Calculated properties

[ωB97X-D3(BJ)] gas-phase protonolysis of the In–Cp bond in CpIn by CH₃CH₂OH, giving In(CH₃CH₂O) + CpH: In-C distance (reacting bond in the first reactant) = 2.59 Å, In-C Mayer bond order (reacting bond in the first reactant) = 1.35, Hirshfeld charge on the In in the first reactant = 0.23 e, H-O distance (reacting bond in the second reactant) = 0.96 Å, H-O Mayer bond order (reacting bond in the second reactant) = 0.98
[ωB97X-D3(BJ)] gas-phase formation of InH₂(CH₃) and CH₄ from InH(CH₃)₂ and H₂ by protonolysis: In-C distance (reacting bond in the first reactant) = 2.15 Å, In-C Mayer bond order (reacting bond in the first reactant) = 1.02, Hirshfeld charge on the In in the first reactant = 0.55 e, H-H distance (reacting bond in the second reactant) = 0.76 Å, H-H Mayer bond order (reacting bond in the second reactant) = 1.00